Relaxed structures from a DFT study of randomly placed Ag atoms on Mo sites in Mo (Im-3m); 6.0 per 100 lattice sites

They can include metastable forms, forms that only their symmetry keeps from distorting, and reference structures, such as a clean host or a free molecule. Many lattices were held, and may come from another functional. Learned potentials proposed many of the starting structures, and made any amorphous part.

A periodic cell (12 Ag and 188 Mo atoms), relaxed in PBEsol with the lattice free:
200
Lattice="-3.1233 -6.2507 -12.5034 3.1313 -12.5046 6.2513 -14.075 -1.5578 4.6914" pbc="T T T"
Mo -4.685 -7.853 -10.937
Mo -3.127 -6.249 -9.378
Mo -6.277 -9.362 -9.347
Mo -3.097 -9.36 -9.328
Mo -6.205 -6.28 -9.334
Mo -4.677 -10.92 -7.851
Mo -1.533 -14.027 -7.765
Mo -7.827 -10.973 -7.807
Mo -1.557 -10.935 -7.805
Mo -14.068 -7.852 -7.813
Mo -10.943 -7.816 -7.82
Mo -7.81 -7.832 -7.814
Mo -4.674 -7.802 -7.801
Mo -4.682 -4.643 -7.804
Mo -3.082 -15.582 -6.311
Mo -6.256 -9.371 -6.26
Mo -12.538 -6.276 -6.291
Mo -9.336 -6.279 -6.272
Mo -3.129 -6.249 -6.266
Mo -6.253 -15.626 -6.243
Mo -12.491 -12.556 -6.223
Mo -9.414 -12.461 -6.219
Mo -6.221 -12.465 -6.213
Mo -3.12 -12.491 -6.243
Mo -12.469 -9.355 -6.213
Mo -9.375 -9.372 -6.242
Mo -3.124 -9.381 -6.237
Mo -15.65 -9.322 -6.22
Mo -6.244 -6.252 -6.245
Mo -7.769 -17.197 -4.667
Ag -4.672 -17.212 -4.685
Mo -1.591 -17.206 -4.683
Mo -14.06 -14.055 -4.686
Mo -10.936 -14.058 -4.673
Mo -7.818 -14.057 -4.725
Mo -4.682 -14.113 -4.667
Mo -14.062 -10.941 -4.725
Mo -10.936 -10.912 -4.683
Mo -7.818 -10.931 -4.685
Mo -4.685 -10.942 -4.698
Mo -1.56 -10.938 -4.701
Mo -14.075 -7.809 -4.675
Mo -10.935 -7.766 -4.703
Mo -7.816 -7.817 -4.706
Mo -4.697 -7.823 -4.694
Mo -1.557 -7.823 -4.696
Mo -7.86 -4.697 -4.702
Mo -4.694 -4.705 -4.689
Mo -1.544 -4.699 -4.655
Mo -1.551 -14.065 -4.643
Mo 0.055 -15.664 -3.154
Mo -3.149 -12.462 -3.162
Mo -3.155 -6.272 -3.164
Mo -3.162 -3.077 -3.151
Mo -6.288 -18.789 -3.095
Mo -9.376 -18.741 -3.13
Mo -12.499 -15.613 -3.122
Mo -9.372 -15.625 -3.112
Mo -6.279 -15.588 -3.093
Mo -3.114 -15.623 -3.12
Mo -12.51 -12.5 -3.13
Mo -9.381 -12.514 -3.12
Mo -6.249 -12.506 -3.125
Mo 0.053 -12.46 -3.149
Mo -15.629 -9.369 -3.117
Mo -12.52 -9.376 -3.125
Mo -9.382 -9.394 -3.099
Mo -6.244 -9.378 -3.145
Mo -3.122 -9.365 -3.123
Mo 0.002 -9.367 -3.116
Mo -15.637 -6.258 -3.114
Mo -12.557 -6.28 -3.112
Mo -6.241 -6.242 -3.142
Mo -6.249 -3.131 -3.117
Mo -9.339 -6.296 -3.042
Mo -10.945 -17.205 -1.559
Mo -4.684 -17.195 -1.613
Mo -14.063 -14.051 -1.551
Mo -10.945 -14.071 -1.568
Mo -7.804 -14.061 -1.573
Mo -4.634 -14.054 -1.554
Mo -10.965 -10.985 -1.599
Mo -7.783 -10.981 -1.592
Mo -14.076 -10.932 -1.571
Mo -4.694 -10.934 -1.555
Mo -1.599 -10.9 -1.601
Mo -14.092 -7.812 -1.552
Mo -11.032 -7.82 -1.647
Mo -7.728 -7.811 -1.634
Mo -4.679 -7.828 -1.552
Mo -1.554 -7.79 -1.57
Mo -14.071 -4.697 -1.564
Mo -7.781 -4.652 -1.588
Mo -4.663 -4.693 -1.566
Mo -10.983 -4.643 -1.622
Mo -1.572 -1.61 -1.564
Mo -14.059 -20.284 -1.547
Mo -14.059 -17.179 -1.546
Mo -7.819 -17.192 -1.521
Ag -1.541 -14.046 -1.547
Ag -1.562 -4.674 -1.515
Mo -12.519 -18.746 -0.019
Mo -3.139 -15.664 0.044
Mo -12.501 -15.624 -0.004
Mo -9.406 -15.585 -0.026
Mo -6.215 -15.601 -0.031
Mo 0.048 -15.648 0.035
Mo -12.499 -12.496 -0.007
Mo -9.382 -12.461 0.014
Mo -6.25 -12.511 -0.003
Mo -3.155 -12.471 0.029
Ag 0.02 -12.494 0.016
Mo -12.472 -9.375 0.006
Mo -6.274 -9.381 -0.002
Mo -3.142 -9.383 -0.008
Mo -0.012 -9.449 0.041
Ag -9.376 -9.326 -0.008
Mo 0.085 -6.362 -0.005
Ag -9.4 -6.276 -0.003
Mo -3.228 -6.321 -0.002
Mo -12.475 -6.222 -0.011
Mo -6.305 -6.24 -0.009
Mo -9.388 -3.168 0.002
Mo -6.272 -3.12 0.002
Mo -3.217 -3.053 0.007
Mo 0.127 -3.019 -0.003
Mo -14.069 -7.834 1.521
Mo -1.594 -7.739 1.512
Mo -14.035 -4.675 1.523
Ag -1.529 -4.676 1.508
Mo -10.894 -17.191 1.558
Ag -7.802 -17.206 1.569
Mo -10.932 -14.067 1.551
Mo -7.811 -14.107 1.551
Mo -1.596 -14.099 1.578
Mo 1.592 -14.123 1.593
Mo -4.694 -14.049 1.573
Mo -10.956 -10.976 1.573
Mo -7.795 -10.998 1.58
Mo -4.704 -10.929 1.564
Mo -1.651 -10.945 1.563
Mo -11.023 -7.822 1.647
Mo -7.739 -7.816 1.634
Mo -4.685 -7.819 1.598
Mo -4.652 -4.671 1.558
Mo -10.977 -4.649 1.618
Mo -7.781 -4.643 1.573
Mo -7.82 -1.557 1.556
Mo -4.699 -1.513 1.561
Mo -12.505 -15.67 3.078
Mo -9.418 -15.599 3.145
Mo -6.212 -15.595 3.143
Mo -12.485 -12.472 3.076
Mo -6.249 -12.506 3.124
Mo -3.138 -12.517 3.133
Mo -0.005 -12.452 3.09
Mo -12.517 -9.385 3.133
Mo -9.393 -9.38 3.094
Mo -6.274 -9.406 3.109
Mo -3.058 -9.406 3.095
Ag -0.023 -9.373 3.133
Mo -12.593 -6.292 3.103
Mo -9.351 -6.283 3.052
Mo -6.271 -6.207 3.098
Mo -3.123 -6.238 3.128
Mo -12.534 -3.071 3.1
Mo -9.344 -3.086 3.107
Mo -6.248 -3.124 3.132
Mo -9.373 -12.507 3.162
Mo 0.024 -6.328 3.17
Mo -11.016 -14.101 4.656
Mo -7.783 -14.076 4.656
Mo -4.686 -14.051 4.69
Mo -1.568 -14.067 4.678
Mo 1.595 -10.985 4.729
Mo -10.968 -10.893 4.653
Mo -7.797 -10.898 4.658
Mo -4.696 -10.903 4.684
Mo -10.903 -7.761 4.701
Mo -7.771 -7.814 4.712
Ag -4.711 -7.811 4.687
Mo -1.646 -7.771 4.743
Ag -10.94 -4.706 4.683
Mo -7.864 -4.685 4.692
Mo -1.588 -10.991 4.773
Mo -9.376 -15.57 6.241
Mo -6.295 -12.519 6.249
Mo -3.176 -12.535 6.23
Mo 0.046 -12.524 6.207
Mo -9.387 -9.418 6.241
Mo -12.477 -9.347 6.227
Mo -12.389 -12.48 6.255
Ag -9.39 -12.502 6.258
Mo -6.283 -9.411 6.296
Mo -12.575 -6.273 6.304
Mo -10.991 -14.09 7.844
Mo -7.778 -14.078 7.846
Mo -11.008 -10.9 7.867
Mo -7.788 -10.903 7.857
Mo -9.376 -12.489 9.35

A periodic cell (12 Ag and 188 Mo atoms), relaxed in PBEsol with the lattice free:
200
Lattice="0.0104 -6.2516 -12.5122 -12.5046 -6.2426 3.1339 -6.2576 12.5038 -6.2513" pbc="T T T"
Mo -7.846 4.674 -17.17
Mo -6.24 6.256 -15.653
Mo -15.573 -0.041 -15.597
Mo -6.264 0.006 -15.619
Mo -3.129 -0.005 -15.625
Mo -12.546 3.053 -15.608
Mo -9.342 3.103 -15.611
Mo -6.238 3.126 -15.628
Mo -17.215 -1.559 -14.052
Mo -4.683 -1.603 -14.082
Mo -7.808 -1.531 -14.062
Mo -4.689 1.545 -14.067
Mo -17.189 1.57 -14.083
Mo -7.809 1.562 -14.07
Mo -10.946 4.698 -14.11
Mo -7.816 4.691 -14.063
Mo -4.68 4.683 -14.058
Mo -14.082 -1.596 -14.024
Mo -10.902 -1.593 -14.03
Mo -14.105 1.579 -14.022
Mo -10.914 1.601 -14.023
Mo -6.271 6.205 -12.56
Mo -12.523 -6.203 -12.473
Mo -9.288 -6.196 -12.48
Ag -6.256 -6.229 -12.496
Mo -3.028 -6.245 -12.479
Mo -15.631 -3.129 -12.497
Mo -12.5 -3.108 -12.492
Mo -9.377 -3.106 -12.504
Mo -6.274 -3.09 -12.457
Mo -3.111 -3.085 -12.461
Mo -15.632 -0.002 -12.498
Mo -12.506 0.011 -12.531
Mo -9.373 0.011 -12.506
Mo -6.243 0.003 -12.496
Mo -3.122 0.008 -12.507
Mo -15.64 3.132 -12.509
Mo -12.508 3.132 -12.505
Mo -9.376 3.14 -12.497
Mo -6.254 3.124 -12.51
Mo -9.375 6.25 -12.505
Mo -10.929 -7.832 -10.984
Mo -7.82 1.557 -10.956
Mo -14.06 4.704 -10.959
Mo -10.939 4.683 -10.968
Mo -7.737 7.786 -11
Mo -14.071 -7.786 -10.942
Mo -7.821 -7.828 -10.904
Ag -4.703 -7.806 -10.948
Mo -14.071 -4.669 -10.935
Mo -10.933 -4.689 -10.935
Mo -4.627 -4.66 -10.923
Mo -1.535 -4.693 -10.938
Mo -7.825 -4.636 -10.888
Mo -14.062 -1.558 -10.934
Mo -10.943 -1.558 -10.935
Mo -7.822 -1.546 -10.937
Mo -4.692 -1.542 -10.935
Mo -1.561 -1.549 -10.938
Mo -17.196 1.567 -10.919
Mo -14.06 1.572 -10.939
Mo -10.941 1.565 -10.931
Mo -4.689 1.587 -10.939
Mo -7.822 4.681 -10.932
Mo -4.691 4.736 -10.906
Mo -12.532 -9.347 -9.358
Mo -9.368 -9.328 -9.352
Mo -12.502 -6.249 -9.377
Mo -9.382 -6.249 -9.389
Mo -6.292 -6.215 -9.362
Mo -15.635 -3.117 -9.378
Mo -12.503 -3.12 -9.374
Mo -9.384 -3.111 -9.377
Mo -6.232 -3.104 -9.36
Mo -3.106 -3.119 -9.364
Mo -15.601 -0.026 -9.407
Mo -12.499 0.004 -9.391
Mo -9.377 0.014 -9.361
Mo -6.251 0.003 -9.376
Mo -3.132 -0.004 -9.388
Mo -12.495 3.128 -9.386
Mo -9.372 3.14 -9.382
Mo -6.281 3.084 -9.421
Mo -15.598 3.151 -9.422
Mo -12.52 6.244 -9.35
Mo -6.355 6.249 -9.385
Mo -9.398 6.29 -9.39
Mo -3.089 -6.21 -9.343
Mo -6.327 9.462 -9.323
Mo -14.073 4.674 -7.864
Mo -10.889 4.663 -7.857
Mo -4.68 7.776 -7.85
Mo -10.943 -7.8 -7.83
Mo -7.805 -7.798 -7.81
Mo -14.06 -4.69 -7.822
Mo -10.936 -4.671 -7.816
Mo -7.815 -4.675 -7.805
Mo -4.686 -4.685 -7.827
Mo -1.55 -4.672 -7.823
Mo -14.055 -1.555 -7.812
Mo -7.805 -1.56 -7.818
Mo -4.68 -1.55 -7.815
Mo -10.94 -1.547 -7.812
Mo -1.557 -1.547 -7.841
Ag -17.216 1.575 -7.8
Mo -14.091 1.578 -7.818
Mo -10.959 1.563 -7.816
Mo -7.828 1.561 -7.821
Mo -4.686 1.596 -7.798
Mo -17.14 4.64 -7.833
Mo -7.785 4.679 -7.796
Ag -4.696 4.704 -7.836
Mo -10.945 7.817 -7.828
Mo -7.774 7.767 -7.788
Mo -12.495 -9.366 -6.262
Mo -9.37 -6.253 -6.263
Mo -6.242 -6.254 -6.258
Mo -15.594 -3.156 -6.283
Mo -12.504 -3.117 -6.266
Mo -9.385 -3.126 -6.265
Mo -6.247 -3.129 -6.264
Mo -12.483 0.009 -6.269
Mo -6.248 0.001 -6.255
Mo -3.115 0.007 -6.267
Mo -12.512 3.169 -6.265
Mo -15.585 6.224 -6.309
Mo -9.426 6.243 -6.255
Mo -9.35 9.349 -6.323
Mo -12.495 -6.238 -6.236
Mo -3.138 -3.131 -6.231
Mo -15.53 0.009 -6.245
Mo -9.364 0.005 -6.215
Mo -9.376 3.115 -6.249
Mo -6.278 3.09 -6.222
Mo -3.105 3.104 -6.22
Mo -15.612 3.15 -6.206
Ag -12.5 6.259 -6.186
Mo -6.298 6.27 -6.194
Mo -6.246 9.37 -6.234
Mo -6.261 12.469 -6.242
Mo -1.54 -1.553 -4.793
Mo -10.935 -7.802 -4.697
Mo -14.065 -4.688 -4.693
Mo -10.935 -4.689 -4.695
Mo -7.807 -4.695 -4.702
Mo -4.703 -4.725 -4.734
Mo -14.112 -1.561 -4.678
Mo -10.999 -1.589 -4.715
Mo -7.788 -1.597 -4.719
Mo -4.71 -1.525 -4.715
Mo -14.061 1.558 -4.692
Mo -10.981 1.581 -4.715
Mo -7.791 1.584 -4.711
Mo -1.595 1.604 -4.713
Mo -14.133 4.607 -4.686
Mo -10.865 4.621 -4.689
Mo -7.817 4.703 -4.681
Mo -4.674 4.687 -4.721
Mo -7.811 7.814 -4.673
Mo -4.695 7.814 -4.691
Mo -14.211 7.881 -4.68
Mo -10.858 7.941 -4.677
Mo -4.694 1.56 -4.633
Mo -17.178 4.656 -4.637
Mo -12.518 -9.33 -3.177
Mo -12.508 -3.146 -3.176
Mo -9.331 -3.124 -3.173
Mo -3.066 -0.094 -3.165
Mo -6.327 -0.034 -3.157
Mo -12.511 0.06 -3.17
Ag -12.495 6.267 -3.156
Mo -12.489 -6.227 -3.095
Mo -9.381 -6.232 -3.148
Mo -6.17 -3.139 -3.147
Ag -3.082 -3.132 -3.147
Mo -15.601 0.041 -3.079
Ag -9.381 -0.002 -3.105
Mo -15.643 3.112 -3.108
Mo -9.386 3.084 -3.121
Mo -12.519 3.174 -3.113
Mo -6.297 3.164 -3.139
Mo -3.128 3.153 -3.144
Mo -9.419 6.237 -3.125
Mo -7.823 -4.691 -1.619
Mo -10.9 -4.598 -1.589
Mo -7.794 -1.661 -1.568
Mo -4.691 -1.552 -1.553
Mo -14.025 -1.538 -1.565
Ag -4.692 1.531 -1.567
Mo -14.073 1.57 -1.554
Ag -10.96 -1.541 -1.543
Mo -1.547 -1.527 -1.465
Mo -10.982 1.583 -1.512
Mo -1.618 1.613 -1.521
Mo -7.803 1.67 -1.536
Ag -12.48 -6.235 -0.008
Mo -6.277 -3.192 -0.039
Mo -12.609 -3.131 -0.001
Mo -9.297 -3.096 -0.002
Ag -10.938 -4.686 1.56

A periodic cell (12 Ag and 188 Mo atoms), relaxed in PBEsol with the lattice free:
200
Lattice="0.007 12.4948 6.2392 -0.0007 6.2609 -12.5052 -15.6504 -0.0067 -0.0042" pbc="T T T"
Mo -14.059 7.798 -10.971
Mo -7.837 7.807 -10.955
Mo -4.709 7.848 -10.955
Mo -1.602 7.765 -10.978
Mo -10.953 7.816 -10.942
Mo -6.255 6.245 -9.351
Mo -3.131 6.229 -9.393
Mo -12.514 6.255 -9.383
Mo -9.377 6.25 -9.384
Mo -0.013 6.311 -9.373
Mo -6.292 9.343 -9.351
Mo -3.113 9.282 -9.364
Mo -12.551 9.371 -9.387
Mo -9.407 9.372 -9.39
Ag -0.035 9.382 -9.373
Mo -9.378 12.492 -9.381
Mo -6.292 12.541 -9.338
Mo -10.922 4.733 -7.851
Mo -4.664 7.838 -7.857
Mo -4.666 10.942 -7.875
Mo -10.922 14.018 -7.855
Mo -14.089 14.071 -7.927
Mo -14.11 4.728 -7.845
Mo -7.846 4.657 -7.849
Mo -4.659 4.652 -7.841
Mo -1.56 4.698 -7.813
Mo -14.064 7.786 -7.783
Mo -10.961 7.828 -7.828
Mo -7.865 7.837 -7.842
Mo -1.603 7.791 -7.761
Mo -13.97 10.93 -7.823
Mo -10.945 10.94 -7.818
Mo -7.811 10.944 -7.831
Ag -1.573 10.954 -7.801
Mo -7.831 14.071 -7.829
Mo -4.716 14.068 -7.84
Mo -1.605 14.09 -7.832
Mo -6.261 3.169 -6.253
Mo -3.171 6.238 -6.27
Mo -9.36 6.251 -6.256
Ag -6.247 6.258 -6.253
Mo -6.244 9.328 -6.267
Mo -12.5 9.375 -6.268
Mo -9.384 9.38 -6.273
Ag -15.628 12.491 -6.274
Mo -6.264 12.482 -6.263
Mo -3.24 12.5 -6.251
Mo -12.554 12.561 -6.278
Ag -12.524 15.631 -6.269
Mo -9.432 15.637 -6.27
Mo -6.267 15.621 -6.276
Mo -15.556 15.658 -6.31
Mo -3.148 15.653 -6.319
Mo -12.515 18.723 -6.274
Mo -6.255 18.725 -6.258
Mo -3.136 18.735 -6.274
Ag -12.527 3.132 -6.247
Mo -9.437 3.122 -6.248
Mo -12.503 6.209 -6.243
Mo -0.017 6.251 -6.244
Mo -3.151 9.338 -6.208
Mo -15.582 9.359 -6.246
Mo -9.402 12.503 -6.233
Mo -14.12 4.732 -4.667
Mo -10.924 4.724 -4.661
Mo -7.864 4.65 -4.682
Mo -1.552 4.689 -4.702
Mo -14.069 7.811 -4.7
Mo -10.962 7.811 -4.712
Mo -7.875 7.832 -4.668
Mo -1.532 7.807 -4.69
Mo -14.055 10.896 -4.65
Mo -10.985 10.906 -4.736
Mo -7.791 10.91 -4.748
Mo -4.708 10.95 -4.723
Mo -1.623 10.919 -4.696
Mo -10.956 14.057 -4.697
Mo -7.771 14.098 -4.738
Mo -4.657 14.074 -4.695
Ag -1.539 14.062 -4.725
Mo -1.569 17.144 -4.695
Mo -14.12 17.224 -4.684
Mo -10.918 17.218 -4.672
Mo -7.818 17.188 -4.705
Mo -4.699 17.197 -4.711
Mo -4.655 4.651 -4.611
Mo -4.661 7.841 -4.607
Mo -14.104 14.057 -4.592
Mo -6.359 6.234 -3.255
Mo -12.516 3.116 -3.172
Mo -6.285 3.086 -3.159
Mo -3.103 3.081 -3.151
Mo -3.03 6.232 -3.208
Mo -6.277 9.422 -3.171
Mo -9.389 3.118 -3.121
Mo -0.007 3.126 -3.11
Mo -15.634 6.25 -3.123
Mo -12.516 6.244 -3.086
Mo -9.4 6.27 -3.125
Mo -12.512 9.372 -3.135
Mo -9.389 9.425 -3.139
Mo -3.099 9.409 -3.142
Mo -0.003 9.376 -3.14
Mo -15.608 12.45 -3.124
Mo -12.464 12.501 -3.138
Ag -9.362 12.473 -3.14
Mo -6.294 12.512 -3.139
Mo -3.162 12.463 -3.111
Mo -12.507 15.634 -3.139
Mo -9.384 15.571 -3.147
Mo -6.26 15.623 -3.146
Mo -3.15 15.639 -3.119
Mo -15.606 15.667 -3.112
Mo -14.09 1.561 -1.559
Mo -10.966 1.556 -1.554
Mo -7.843 1.551 -1.57
Mo -4.7 1.592 -1.571
Mo -1.553 1.556 -1.571
Mo -14.128 4.645 -1.593
Mo -10.909 4.647 -1.599
Mo -7.793 4.688 -1.568
Mo -1.588 4.687 -1.564
Mo -14.12 7.849 -1.619
Mo -10.895 7.841 -1.616
Mo -7.782 7.815 -1.563
Ag -4.709 7.764 -1.576
Mo -1.58 7.823 -1.57
Mo -14.077 10.939 -1.564
Mo -4.691 10.894 -1.573
Mo -1.55 10.943 -1.569
Mo -14.112 14.017 -1.591
Mo -4.687 14.042 -1.576
Mo -10.945 14.069 -1.578
Mo -1.561 14.068 -1.616
Ag -4.699 4.738 -1.526
Mo -10.99 10.915 -1.533
Mo -7.781 10.906 -1.527
Mo -7.782 14.091 -1.543
Mo -9.381 12.488 -0.053
Mo -9.393 0.005 0.001
Mo -0.01 0.004 0.003
Mo -6.341 3.037 -0.008
Mo -3.043 3.049 -0.008
Mo -15.635 3.118 0.035
Mo -12.512 3.143 -0.021
Mo -9.4 3.121 -0.008
Mo -15.574 6.245 -0.006
Mo -9.461 6.243 -0.011
Ag -12.503 6.261 -0.024
Mo -6.421 6.282 0.032
Mo -2.975 6.299 0.033
Mo -12.515 9.348 0.009
Mo -15.641 9.373 -0.02
Mo -9.384 9.371 -0.012
Mo -6.283 9.41 0.024
Mo -3.088 9.422 0.016
Mo -12.521 12.523 -0.011
Mo -6.245 12.527 -0.009
Mo -3.124 12.513 -0.005
Mo 0.004 12.49 -0.02
Mo -15.6 15.61 -0.01
Mo -3.104 15.618 -0.018
Ag -4.693 4.682 1.539
Mo -1.655 4.731 1.537
Mo -4.704 7.784 1.511
Mo -14.077 10.937 1.545
Mo -10.95 10.944 1.548
Mo -4.696 10.93 1.543
Mo -7.808 14.048 1.543
Mo -4.689 14.051 1.541
Mo -1.565 14.06 1.525
Mo -14.098 4.697 1.566
Mo -10.917 4.654 1.593
Mo -7.792 4.678 1.565
Mo -14.113 7.847 1.569
Mo -7.838 7.812 1.554
Mo -1.544 7.826 1.561
Mo -10.92 7.858 1.577
Mo -7.83 10.936 1.563
Mo -1.553 10.945 1.561
Mo -14.112 14.029 1.59
Mo -10.914 14.029 1.591
Mo -15.602 6.245 3.098
Mo -12.494 6.249 3.072
Mo -3.118 6.354 3.125
Mo -12.5 9.381 3.15
Mo -9.371 9.379 3.115
Mo -6.251 9.372 3.116
Mo -3.137 9.386 3.105
Mo -0.013 9.379 3.107
Mo -12.512 12.496 3.105
Mo -9.372 12.497 3.105
Mo -6.253 12.491 3.11
Mo -3.131 12.491 3.121
Mo -0.01 12.503 3.116
Mo -14.107 10.969 4.63
Mo -10.916 10.959 4.635
Mo -7.809 10.93 4.684
Mo -1.562 10.936 4.684
Mo -4.696 10.95 4.665
